crystal & space group & system & functional & remark & result & experiment \\
\hline
Sr$_{2}$Zn$_{2}$O$_{2}$SeS & P3m1 & fluorine atom occupying an oxygen lattice site (FO), 1c site (2/3, 1/3, 0.94) & DD-RSH-CAM & - & (-1/+1) charge transition level above the VBM 3.68 eV; (-1/+1) charge transition level below the CBM 0.31 eV & - \\
BaP$_{10}$ & Cmc2$_{1}$ & hydrogen in an interstitial position (H$_{i}$) & DFT-HSE06 & - & (-1/+1) charge transition level above the VBM 1.61 eV; (-1/+1) charge transition level below the CBM 0.33 eV & - \\
Ti$_{2}$Pt$_{2}$SnSi & Pm & gallium atom occupying a silicon lattice site (GaSi), 1a (0.25, 0, 0.24) & DFT-HSE06 & - & acceptor ionization energy (-1/0) 0.03 eV; (-1/0) charge transition level below the CBM 1.41 eV & - \\
KSi2P3 & C2/c & interstitial H & DFT-HSE06 & - & (0/+1) charge transition level above the VBM 1.64 eV; donor ionization energy (0/+1) 0.04 eV & - \\
Ba$_{2}$SrWO$_{6}$ & R-3 & nitrogen atom occupying an oxygen lattice site (NO) & DFT-HSE06 & - & (+2/+3) charge transition level above the VBM 1.00 eV; (+2/+3) charge transition level below the CBM 3.43 eV; (+1/+2) charge transition level above the VBM 1.87 eV; (+1/+2) charge transition level below the CBM 2.57 eV; (-1/+1) charge transition level above the VBM 2.14 eV; (-1/+1) charge transition level below the CBM 2.30 eV & - \\
ZnSe$_{2}$O$_{5}$ & Pbcn & carbon atom occupying an oxygen lattice site (CO), crystallographic site 4c, frac. coords. [0, 0.43, 0.25] & DFT-HSE06 & further charges may be stable & (0/+1) charge transition level above the VBM 2.32 eV; donor ionization energy (0/+1) 2.09 eV; (-2/0) charge transition level above the VBM 2.45 eV; (-2/0) charge transition level below the CBM 1.95 eV & - \\
Bi12GeO20 & I23 & V on Ge's site & DFT-HSE06 & further charges may be stable & (0/+1) charge transition level above the VBM 3.02 eV; donor ionization energy (0/+1) 0.60 eV & - \\
Bi$_{14}$O$_{16}$(SeO$_{4}$)$_{5}$ & C2 & fluorine atom occupying an oxygen lattice site (FO), crystallographic site 4c, frac. coords. [0.23, 0.22, 0.31] & r2SCAN with HSE06 band edges & - & (-1/+1) charge transition level above the VBM 1.83 eV; (-1/+1) charge transition level below the CBM 2.03 eV & - \\
C$_{16}$H$_{12}$K$_{2}$O$_{6}$ & P2$_{1}$/c & carbon vacancy (VC), 4e site (0.47, 0.07, 0.02) & DD-RSH-CAM & - & (-2/0) charge transition level above the VBM 6.35 eV; (-2/0) charge transition level below the CBM 0.25 eV & - \\
Sr$_{2}$GaTaO$_{6}$ & I4/m & silicon atom occupying a gallium lattice site (SiGa) & r2SCAN with HSE06 band edges & further charges may be stable & (0/+1) charge transition level above the VBM 4.85 eV; donor ionization energy (0/+1) 0.81 eV & - \\
HgCd$_{7}$Te$_{8}$ & F-43m & mercury vacancy (VHg) & r2SCAN+rVV10 with HSE06 band edges & further charges may be stable & (0/+2) charge transition level above the VBM 0.02 eV; (0/+2) charge transition level below the CBM 1.25 eV; (-2/0) charge transition level above the VBM 0.27 eV; (-2/0) charge transition level below the CBM 1.00 eV & - \\
Mg3N2 & Ia-3 & Sc on Mg's site & r2SCAN with HSE06 band edges & - & (0/+1) charge transition level above the VBM 2.72 eV; donor ionization energy (0/+1) 0.03 eV & - \\
quartz (SiO$_{2}$) & P3$_{2}$21 & carbon–magnesium defect pair (CO–MgSi) & DFT-HSE06 & C_O–Mg_Si(-3) may not be converged & (-3/-2) charge transition level above the VBM 6.45 eV; (-3/-2) charge transition level below the CBM 1.34 eV & - \\
paraguanajuatite (Bi$_{2}$Se$_{3}$) & - & arsenic atom occupying a selenium lattice site (AsSe), crystallographic site 6c, frac. coords. [0, 0, 0.21] & r2SCAN+rVV10 with HSE06 band edges & further charges may be stable & (-1/+1) charge transition level above the VBM 0.04 eV; (-1/+1) charge transition level below the CBM 0.78 eV & - \\
Ba$_{2}$MgMoO$_{6}$ & Fm-3m & nitrogen atom occupying an oxygen lattice site (NO) & DFT-HSE06 & - & (+2/+3) charge transition level above the VBM 0.81 eV; (+2/+3) charge transition level below the CBM 2.65 eV; (-1/+2) charge transition level above the VBM 1.54 eV; (-1/+2) charge transition level below the CBM 1.91 eV & - \\
MgSn$_{2}$O$_{3}$ & Pnma & oxygen vacancy (VO), crystallographic site 4c, frac. coords. [0.09, 0.25, 0.05] & DFT-HSE06 & further charges may be stable & (+1/+2) charge transition level above the VBM 0.39 eV; (+1/+2) charge transition level below the CBM 1.23 eV; (0/+1) charge transition level above the VBM 0.60 eV; donor ionization energy (0/+1) 1.02 eV & - \\
AlN & F-43m & Mg on Al's site & DFT-HSE06 & further charges may be stable & acceptor ionization energy (-1/0) 0.91 eV; (-1/0) charge transition level below the CBM 3.65 eV & AlN (P63mc): defect level above the valence band = 510 meV (for Mg, acceptor, approximate value, optical and electrical measurements); AlN (wurtzite, P63mc): defect level above the valence band = 510 meV, or 0.51 eV (for Mg, acceptor activation energy) \\
Ba$_{2}$YTaO$_{6}$ & I4/m & nitrogen atom occupying an oxygen lattice site (NO), 4e site (0, 0, 0.26) & DFT-HSE06 & - & (+2/+3) charge transition level above the VBM 0.96 eV; (+2/+3) charge transition level below the CBM 4.10 eV; (0/+2) charge transition level above the VBM 1.71 eV; (0/+2) charge transition level below the CBM 3.35 eV; acceptor ionization energy (-1/0) 1.94 eV; (-1/0) charge transition level below the CBM 3.12 eV & - \\
YP$_{5}$O$_{14}$ & C2/c & hydrogen in an interstitial position (H$_{i}$) & DFT-HSE06 & - & (-1/+1) charge transition level above the VBM 4.01 eV; (-1/+1) charge transition level below the CBM 3.49 eV & - \\
Sn(IO$_{3}$)$_{4}$ & P-1 & gallium atom occupying a tin lattice site (GaSn) & r2SCAN+rVV10 with HSE06 band edges & - & acceptor ionization energy (-1/0) 0.79 eV; (-1/0) charge transition level below the CBM 3.42 eV & - \\
LaMg$_{2}$NbN$_{4}$ & Pmn2$_{1}$ & titanium atom occupying a niobium lattice site (TiNb) & DFT-HSE06 & - & (+2/+3) charge transition level above the VBM 0.37 eV; (+2/+3) charge transition level below the CBM 3.14 eV; acceptor ionization energy (-1/0) 0.69 eV; (-1/0) charge transition level below the CBM 2.81 eV & - \\
Zr$_{3}$O$_{3}$N$_{2}$ & Cm & nitrogen vacancy (VN), 2a (0.56, 0, 0.36) & DFT-HSE06 & further charges may be stable & (+2/+3) charge transition level above the VBM 1.74 eV; (+2/+3) charge transition level below the CBM 2.14 eV; (+1/+2) charge transition level above the VBM 2.21 eV; (+1/+2) charge transition level below the CBM 1.67 eV & - \\
cubic Sc2O3 & Ia-3 & Mg on Sc's site next to interstitial H & DFT-HSE06 & - & (0/+1) charge transition level above the VBM 0.40 eV; donor ionization energy (0/+1) 5.29 eV; (-2/0) charge transition level above the VBM 4.17 eV; (-2/0) charge transition level below the CBM 1.53 eV & - \\
kermesite (Sb$_{2}$OS$_{2}$) & - & sulfur vacancy (VS), 2i site at (0.49, 0.31, 0.2) & DFT-HSE06 & further charges may be stable & (0/+2) charge transition level above the VBM 1.16 eV; (0/+2) charge transition level below the CBM 0.80 eV & - \\